Calculated properties

Compound  Symmetry  System  Theory  Remark  Result
In2Sn  #12  (0 0 1) facet, 19.5 Å thick film  GGA-PBEsol  -  near-Fermi-level density of states (DOS, window half-width ≈ 0.2 eV) 0.478 states/eV per atom
Sc2Ge  #129  (0 0 1) facet, 22.3 Å thick film  HSE03  -  near-Fermi-level density of states (DOS, window half-width ≈ 0.2 eV) 0.374 states/eV per atom
Co3PtPd  #160  (11-20) facet, 9.2 Å thick film  GGA-PBEsol  -  near-Fermi-level density of states (DOS, window half-width ≈ 0.2 eV) 1.098 states/eV per atom; spin polarization near the Fermi level -65.64 %; maximum atom-resolved spin moment 2.058 Bohr magnetons
Rh5CuAl6  #71  (0 0 1) facet, 6.4 Å thick film  vdW-DF3-opt1  doubtful  near-Fermi-level density of states (DOS, window half-width ≈ 0.2 eV) 0.333 states/eV per atom
Au6Ag2Zn3  #12  (0 0 1) facet, 10.3 Å thick film  vdW-DF2  -  near-Fermi-level density of states (DOS, window half-width ≈ 0.2 eV) 0.293 states/eV per atom
InSn3Bi  #11  -  HISS+SOC  -  near-Fermi-level density of states (DOS, window half-width ≈ 0.2 eV) 0.443 states/eV per atom
MgZr4Rh5  #123  (1 0 1) facet, 12.7 Å thick film  GGA-PBEsol  -  near-Fermi-level density of states (DOS, window half-width ≈ 0.2 eV) 0.799 states/eV per atom
Nb4W5  I4/mmm  (100) surface, 9.6 Å film  HSE  doubtful  near-Fermi-level density of states (DOS, window half-width ≈ 0.2 eV) 0.691 states/eV per atom